{"compound": "GaAlAs2 (P-4m2) with Si on 12.5% of the Al sites (1.4×10²¹ cm⁻³)", "system": "ordered alloy, periodic array of neutral dopants, at the undoped r2SCAN lattice, no spin-orbit coupling", "method": "HSE06 on r²SCAN geometries", "remark": "not checked against measurements", "Fermi velocity relative to that of the undoped band, corrected for supercell zone folding": 0.98, "band-unfolding weight on the Fermi surface [%]": 88, "silicon admixture in the band at the Fermi energy [%]": 5.9, "percentage contribution of the replaced atom to the undoped band at the Fermi level [%]": 1.4}
{"compound": "alpha-quartz SiO2", "system": "Zr–C defect pair (Zr_Si–C_Si), charge -1, spin 1/2, about C1 symmetry, nucleus: Zr with 5 O at 1.94 to 2.13 Å, part of the defect, 3.04 Å from the atom with the most spin", "method": "HSE06 hybrid DFT", "remark": "a lower, rearranged state exists; the isotropic part is numerically unsure by about 3 MHz; the isotropic part lacks core polarization", "a_iso(⁹¹Zr) [MHz]": -30.1}